{"formula": "TiW3Fe4", "sg": "Im-3m, no. 229", "xc": "r2SCAN", "shear modulus μ [GPa]": 77, "Young's modulus [GPa]": 201}